First-principles data

[rev-vdW-DF2] Ta3Mo8 in C2/m (remark: doubtful: it includes the strain energy of another functional's geometry): formation energy per atom = -0.14 eV/atom
[WC] In₂ZnPd₃ in P4/mmm (remark: doubtful: it includes the strain energy of another functional's geometry): formation energy per atom = -0.53 eV/atom